First-principles data

Calculations on a tetragonal CuAl2(110) contact on cubic ScF3(100) with r2SCAN+rVV10 with HSE06 band edges (remark: this method failed a lab check: a barrier's change between two metals on one substrate) yield an n-type Schottky barrier height of 1.19 eV and a p-type Schottky barrier height of 7.60 eV.
With r2SCAN+rVV10 with HSE06 band edges, we obtain for the BP(110) (zinc blende structure)/Au(111) interface an n-type Schottky barrier height of 1.24 eV.
As measured, MnSi on Si has a Schottky barrier for electrons of 0.76 eV. With r2SCAN with HSE06 band edges, we obtain for Si(100) covered by MnSi (remark: this method failed its lab check) an n-type Schottky barrier height of 0.57 eV and a p-type Schottky barrier height of 0.55 eV.
Calculations on amorphous Mg0.6Ti0.4O1.4 on Si with r2SCAN with hybrid band edges (remark: a learned potential made the glass; this method failed its lab check) yield a conduction band offset (CBO, barrier for electrons) of 1.045 eV and a valence band offset (VBO, barrier for holes) of 3.691 eV.
Calculations on 6H-SiC(000-1) covered by TiPt8 with r2SCAN with HSE06 band edges (remark: this method failed its lab check) yield an n-type Schottky barrier height of 0.63 eV and a p-type Schottky barrier height of 2.28 eV.
Calculations on O-terminated diamond(111) covered by Hf3Si2 with r2SCAN with HSE06 band edges (remark: this method failed its lab check) yield an n-type Schottky barrier height of 3.32 eV and a p-type Schottky barrier height of 1.98 eV.
Calculations on Si(100) covered by ScSi, with interfacial F with r2SCAN with HSE06 band edges (remark: this method failed its lab check) yield an n-type Schottky barrier height of 0.30 eV and a p-type Schottky barrier height of 0.82 eV.
With r2SCAN+rVV10 with HSE06 band edges, we obtain for a tetragonal Sn(110) contact on cubic HfO2(111) (remark: this method failed a lab check: a barrier's change between two metals on one substrate) an n-type Schottky barrier height of 1.82 eV and a p-type Schottky barrier height of 3.62 eV.
Calculations on Si(100) covered by Y5Si3, with interfacial Ga with r2SCAN with HSE06 band edges (remark: this method failed its lab check) yield an n-type Schottky barrier height of 0.19 eV and a p-type Schottky barrier height of 0.93 eV.
With r2SCAN+rVV10 with HSE06 band edges, we obtain for Fm-3m NbN(100) on Pnma YScO3(001) (remark: this method failed a lab check: a barrier's change between two metals on one substrate) an n-type Schottky barrier height of 2.22 eV and a p-type Schottky barrier height of 4.09 eV.
Calculations on AlGaAs2(110) covered by ScAl3 with r2SCAN with HSE06 band edges (remark: this method failed its lab check) yield an n-type Schottky barrier height of 0.74 eV and a p-type Schottky barrier height of 1.00 eV.
With r2SCAN+rVV10 with HSE06 band edges, we obtain for a TiSi2(010) (Cmcm) contact on orthorhombic Si2N2O(110) (remark: this method failed a lab check: a barrier's change between two metals on one substrate) an n-type Schottky barrier height of 3.32 eV and a p-type Schottky barrier height of 3.33 eV.
Calculations on a hexagonal TaB2(10-11) contact on α-Cr2O3(0001) with r2SCAN+rVV10 with HSE06 band edges (remark: this method failed a lab check: a barrier's change between two metals on one substrate) yield an n-type Schottky barrier height of 2.12 eV and a p-type Schottky barrier height of 2.43 eV.
Calculations on a tetragonal YSi2(101) contact on chalcopyrite AgInTe2(110) with r2SCAN+rVV10 with HSE06 band edges (remark: this method failed a lab check: a barrier's change between two metals on one substrate) yield an n-type Schottky barrier height of -0.17 eV and a p-type Schottky barrier height of 0.97 eV.
Calculations on WSi2(110)/Si(001), H interstitial at the interface (1.12×10¹⁴ per cm²) with r²SCAN (remark: an idealized interface; this method failed its lab check) yield an electron Schottky barrier height of 0.56 eV and a hole barrier height of 0.22 eV.
Calculations on AlN(0001) covered by LaZn5 with r2SCAN with HSE06 band edges (remark: this method failed its lab check) yield an n-type Schottky barrier height of 1.76 eV and a p-type Schottky barrier height of 3.85 eV.